RPA@r2SCAN gives CsK2H6N3 (Cm, no. 8) (remark: doubtful: the cell and its end members may not have kept one structure) a ΔH_mix relative to CsH2N (Cm) and KH2N (Cm) of 3.632 meV/atom.